First-principles data

| crystal | space group | theory | result |
|---|---|---|---|
| Li5GaS4 | P21/m | r²SCAN | compression modulus 36 GPa |
| ZnGa5Sn | P4/mmm | r²SCAN | L* 95; CIELAB a* 0.00; CIELAB yellow-blue coordinate b* 1; C*_ab 1 |
| La8MgAl7O24 | Pm-3m | r²SCAN | reflectivity at 450 nm 12 %; reflectivity at 550 nm 12 %; reflectivity at 633 nm 11 %; reflectivity at 650 nm 10 % |
| Sr3CaPd8 | R3m | r²SCAN | electric field gradient (EFG) V_zz at calcium nuclei -0.14 ×10²¹ V/m²; quadrupole asymmetry parameter for calcium 0.00; Ca quadrupolar coupling magnitude 0.135 MHz; highest Ca NQR frequency 0.029 MHz |
| Ca2PdPt3Si4 | P-4m2 | r²SCAN | plasma frequency 4.72 eV; rms band velocity at the Fermi level 6.01 ×10⁵ m/s; product of electrical resistivity ρ and carrier mean free path λ 13.8 ×10⁻¹⁶ Ω m²; minimum plasma energy ħω_p 2.33 eV; largest principal plasma frequency 5.54 eV; resistivity–mean free path product along the best axis 10.0 ×10⁻¹⁶ Ω m² |
| Bi2ZnPtO6 | P21/c | r²SCAN | average Bader charge of Bi 1.96 e; average Bader charge of Zn 1.38 e; average Bader charge of Pt 1.54 e; average Bader charge of O -1.14 e |
| V2Ni9Sn | P4/mmm | r²SCAN | calculated E_g (with SOC) 0.00 eV |
| Cr2CoNi | Pmmm | r²SCAN | E_f 0.13 eV per atom |